Simulation summary

[r2SCAN] Cl-decorated O vacancy near the interface of amorphous Al2O3 on amorphous SiO2, 0.6 Å into the a-Al2O3 from interface 1 (remark: one site in one model; shallow levels aren't counted; includes a wider rearrangement of the stack; its depth differs with its charge): stable charge with the Fermi level at the VBM of amorphous Al2O3 = 1 e, stable charge with the Fermi level at the CBM of amorphous Al2O3 = -1 e